## clean (0001) facet of α-Al2O3, reaction Al(hfac)2* + Hhfac(g) → Al(hfac)3* + H* (on O) at a top Al atom (originally bonded to 3 O), A = 1.37 nm² per surface cell
rev-vdW-DF2//r2SCAN+rVV10 results
remark: not checked against measurements; a state may be metastable; crowded by its periodic images
reaction energy of the ligand's uptake: -2.22 eV